First-principles data

Crystal & Space group & System & Method & Remark & Result \\
\hline
β-Si3N4(0001) with 6.0 OH and 6.0 NH per nm² & - & HfI4 adsorbed, 1.50 nm² cell & transition-state theory on rev-vdW-DF2//r²SCAN+rVV10 & not checked against measurements; includes a surface proton's move; the slab has a lower form & Arrhenius activation energy of molecular desorption at 250 °C 1.16 eV; base-10 logarithm of the rate constant for desorption of the intact molecule in s⁻¹ at 150 °C 4.5; base-10 logarithm of the rate constant for desorption of the intact molecule in s⁻¹ at 250 °C 7.1; base-10 logarithm of the rate constant for desorption of the intact molecule in s⁻¹ at 350 °C 8.9; base-10 logarithm of the rate constant for desorption of the intact molecule in s⁻¹ at 450 °C 10.2 \\
Si(100)(2×1) with 0.5 ML OH and 0.5 ML H paired on each dimer, with OH confined to one side of the row & - & surface Si atom (bonded to 3 Si, and to O of the adsorbate; 4.2 Å below the adsorbate-free surface's top heavy atom; one of 4 alike) beside reacted RuO4 (split into O2Ru (on Si) and 2 × O (on Si)), at a coverage of 0.85/nm² & r²SCAN+rVV10 & other products may be lower & smallest bonded Si–Si distance 2.27 angstrom; max. Si-Si bond distance 2.36 angstrom; Si(surface)-O(adsorbate) bond distance 1.71 angstrom \\
gaseous CH3CHF & - & name: 1-fluoroethyl radical & ωB97M-V//ωB97X-D3(BJ) & not checked against measurements & VIE 8.43 eV; anion vertical detachment energy 0.90 eV \\
dissociation of gaseous WH$_2$F$_2$⁺ into WH$_2$F and F⁺ & - & - & ωB97M-V//ωB97X-D3(BJ) & not checked against measurements & dissociation energy at 0 K 14.94 eV \\
diamond-cubic Ge & Fd-3m & interstitial Ti, in the growth that favours it most, with chemical potentials relative to the elements of -1.34 eV for Ti & r²SCAN with HSE06 band edges & an unsure finite-size correction; a lower state may be missing; the defect may not keep this charge in a larger cell; not checked against measurements & formation energy at the VBM for charge state +3 3.00 eV \\
solid FeCl$_2$ & C2/m & etch reaction FeCl2(s) + 2 PMe3(g) → FeCl2(PMe3)2(g) & r²SCAN+rVV10 & - & net reaction energy per atom removed -0.64 eV \\
dissociation step *CH$_3$NCH(O)O → *CH$_3$N + *HCOO on the (111) facet of Cu & - & - & optB88-vdW//rev-vdW-DF2 & not checked against measurements & ΔE$_{rxn}$ (species adsorbed separately) -1.14 eV \\
COOH(ads) → CO$_2$(ads) + H(ads) on the Rh(111) surface & - & - & rev-vdW-DF2 & - & length of the breaking O-H bond in the transition state 1.46 angstrom; magnitude of the imaginary frequency at the transition state in the rigid-slab approximation 957 1/cm; Bader charge on the adsorbate in the transition state (net) -0.39 e; zero-point vibrational energy correction to the forward reaction barrier -0.23 eV \\
amorphous ternary oxide containing indium and zinc in a mole ratio of 2 to 1 & - & In atom (bonded to 6 O at 2.07 to 2.38 Å), defect-free quenched configuration #2 & LAK on r²SCAN geometries & such values missed their lab check, which had only other elements; a learned potential made the glass & ¹¹⁵In NQCC (C_Q) 142 MHz \\
wurtzite CdSe & - & antimony incorporated on the cadmium sublattice & DD-RSH-CAM & - & E$_{ZPL}$ (electron capture, initial charge +2) 1.54 eV; Franck–Condon relaxation energy on electron trapping by the +2 charge state 0.37 eV; average vibrational quantum for electron capture by a centre of charge +2 23 meV; lower-bound Huang-Rhys factor for capture of an electron by the defect with charge +2 16.6; classical activation energy for non-radiative electron capture by a centre of charge +2 0.91 eV; emission maximum assuming radiative electron capture by a center of charge +2 1.17 eV \\
amorphous MoO$_3$ with 4.1 × 10¹⁴ OH/cm² (model of Mo native oxide) & - & reaction OH* + BuSH → SBu* + H2O (BuSH = butanethiol), at a gas pressure of 10 Pa, in a 1.46 nm² simulation cell & transition-state theory on HSE06-D3(BJ)//r²SCAN+rVV10 & r2SCAN+rVV10 missed its lab check on sticking probabilities; one patch of a glass that a learned potential made; with estimated vibrations & log10 of the site-normalized net reaction rate in s⁻¹ at 150 °C, with competing channels neglected -10.5; log10 of the site-normalized net reaction rate in s⁻¹ at 250 °C, with competing channels neglected -8.0; log10 of the site-normalized net reaction rate in s⁻¹ at 350 °C, with competing channels neglected -6.3; log10 of the site-normalized net reaction rate in s⁻¹ at 450 °C, with competing channels neglected -5.0 \\
V2N & P-31m & H migration by the interstitial mechanism, no tunneling, in the slowest direction, along [001] & PBEsol + harmonic transition-state theory on rescaled r²SCAN geometries and vibrations & not checked against measurements; reaching this path from the most stable site may cost more & log10 of the diffusion coefficient in m²/s at 100 °C -24.4; log10 of the diffusion coefficient in m²/s at 400 °C -16.1; log10 of the diffusion coefficient in m²/s at 800 °C -12.3; diffusion E$_a$ (local Arrhenius slope, 400 °C) 1.36 eV; base-10 logarithm of the Arrhenius prefactor for diffusion in m²/s at 400 °C -5.9 \\
gas-phase reaction WCl6 → WCl5 + Cl & - & - & CCSD(T)//PBE0-D3(BJ) & spin-orbit coupling is treated only roughly & ΔH$_{rxn}$ at 298 K 196.2 kJ mol⁻¹ \\
O in place of one Si atom in the top plane of the Si-terminated C54-TiSi2(111) surface & - & axes a < b < c, O relaxes off the site & rev-vdW-DF2 & this method missed its lab check on pure metals; the clean surface is partly reconstructed & energy to replace one silicon atom with oxygen, using gaseous H$_2$O minus H$_2$ as the source and solid silicon as the sink -0.92 eV; segregation energy relative to the equivalent site 4.4 Å below the surface (negative if this site is favored) -2.51 eV \\
gaseous BCl2 & - & name: boron dichloride & ωB97M-V//ωB97X-D3(BJ) & - & energy of the relaxed cation relative to the cation at the neutral geometry -1.50 eV; anion relaxation energy (E$_{relaxed}$ − E$_{neutral}$ geometry) -0.64 eV \\
Ru$_2$Si & No. 62 & chlorine incorporated on the ruthenium sublattice, 4c Ru position, closest atom Si at 2.45 Å & DFT-r2SCAN & - & relaxation volume in a 192-site supercell 6.5 Å3; distance from the point-defect atom to the closest ruthenium atom 2.25 angstrom; distance of the Cl defect atom from the centre of its site 0.63 angstrom; QTAIM charge of the Cl defect atom -0.53 e \\
gaseous Ga(OAc) & - & - & PBE0-D3(BJ) & - & R(Ga-O), central atom-ligand 2.127 angstrom; intrinsic atomic orbital partial charge on the central gallium 0.51 e; q$_{Bader}$(Ga), central atom 0.75 e \\
loss of Cl⁻ from IrCl₃Br on gas-phase electron attachment to leave neutral IrCl₂Br & - & - & B2GP-PLYP-D3(BJ)//ωB97X-D3(BJ) & not checked against measurements; a ground state's spin is unsure & thermodynamic threshold energy at 0 K -1.29 eV \\
gaseous TaO2(OH)⁻ & - & doublet, anion of: hydroxodioxotantalum & ωB97X-D3(BJ) & - & zero-point vibrational energy 0.490 eV; lowest harmonic vibrational wavenumber 141 1/cm; highest ν$_{harm}$ 3934 1/cm \\
c-C5H6/CoSi(100) (Co/Si-terminated) & - & - & RPBE//rev-vdW-DF2 & the same calculation in rev-vdW-DF2 missed its lab check & adsorption energy (negative values indicate binding) -0.34 eV; formation energy relative to CH$_4$(g) and H$_2$(g) 6.16 eV \\
gaseous Zr(NMe2)⁺ & - & triplet, rearranged, cation of: (dimethylamido)zirconium & ωB97M-V//ωB97X-D3(BJ) & the singlet is spin-contaminated, so the true gap is probably about twice this & E(singlet) − E(triplet) 0.16 eV \\
gas-phase reaction between MoO$_2$Br$_2$ and CH$_3$OH yielding the addition product MoO(CH$_3$O)(OH)Br$_2$ & - & - & ωB97M-V//ωB97X-D3(BJ) & - & Eckart tunneling correction factor for the highest transition state at 100 °C 4.2; Eckart tunneling correction factor for the highest transition state at 200 °C 2.3; Eckart tunneling correction factor for the highest transition state at 300 °C 1.7; Eckart tunneling correction factor for the highest transition state at 400 °C 1.5 \\
gaseous ReI2 & - & name: rhenium diiodide & ωB97X-D3(BJ) & - & harmonic vibrational frequency of mode 1 of 4 (ascending order) 28 1/cm; harmonic vibrational frequency of mode 2 of 4 (ascending order) 28 1/cm; harmonic vibrational frequency of mode 3 of 4 (ascending order) 177 1/cm; harmonic vibrational frequency of mode 4 of 4 (ascending order) 250 1/cm \\
isolated neutral S–K atom pair & - & different orbitals for different spins, lowest state found & scalar-relativistic r²SCAN & - & ⟨S²⟩ value at R = 0.15 Å 3.75; ⟨S²⟩ value at R = 0.2 Å 3.75; ⟨S²⟩ value at R = 0.25 Å 3.75; ⟨S²⟩ value at R = 0.3 Å 3.75; ⟨S²⟩ value at R = 0.35 Å 0.75; ⟨S²⟩ value at R = 0.4 Å 0.75 \\
a-SiO$_2$ & - & one Xe atom, at the transition state in the bottleneck of one simulation cell, within a ring of 7 Si and 7 O, centered 2.07 Å from the nearest atom of the unperturbed glass, shortest contact Xe···O 2.79 Å & r²SCAN+rVV10 & a learned potential made the glass & highest harmonic frequency of the guest (host atoms fixed) 170 1/cm; 2nd highest harmonic frequency from the guest-only partial Hessian 130 1/cm \\
reactant-side complex (gas-phase protolysis, RhCl₃ + HI → RhCl₂I + HCl) & - & singlet & PBE0-D3(BJ)//ωB97X-D3(BJ) & not checked against measurements; a ground state's spin is unsure & enthalpy minus the summed enthalpies of the isolated reactants, all at 298 K -56.6 kJ mol⁻¹ \\
bare Al(111) & - & N atom (bonded to 2 C and Si, and to Al of the surface) of intact adsorbed SiMe3(NMe2), coverage 0.91 per nm² & RPBE ΔSCF on r²SCAN+rVV10 geometries & its lab check passed, but had no case like this; the hole is probably overscreened in this small cell & Fermi-referenced N 1s XPS binding energy calibrated to a single measured peak 400.09 eV \\
Gd,Nb:HfO$_2$, orthorhombic Pbcn, 3.12% Gd + 3.12% Nb on cation sites & - & zero pressure, one Hf$_{30}$GdNbO$_{64}$ SQS & DFT-PBEsol & not checked against measurements & short lattice constant of the pseudocubic cell 4.918 angstrom; intermediate edge length of the pseudocubic cell 5.204 angstrom; pseudocubic long-axis length 5.717 angstrom \\
AlAs & No. 216 & (111) CTB, rotation twin, +3% strain along the plane normal (tension positive), mechanical work at that constant stress taken into account & LDA on r²SCAN geometries & not checked against measurements & fault energy per unit area 4.4 mJ/m² \\
dissociative ionization of gas-phase GeHBr by electron impact to give GeBr⁺ + H + 2e⁻ & - & - & r²SCAN-D4//ωB97X-D3(BJ) & not checked against measurements & thermodynamic threshold energy at 0 K 10.09 eV \\
interstitial H in amorphous InGaZnO4 (cooled at 270 K/ps) & - & 168-atom sample no. 1 & HSE06 (relaxed in HSE06) & a learned potential made the glass; the activation energy is too high, to judge by measurements & activation energy for long-range migration out of the deepest trap site, charge +1 1.44 eV \\
the gas-phase dissociative ionization e⁻ + PH2(OiPr) → PH(OiPr) + H⁺ + 2 e⁻ & - & - & ωB97M-V//ωB97X-D3(BJ) & not checked against measurements & thermodynamic threshold energy at 0 K 16.73 eV \\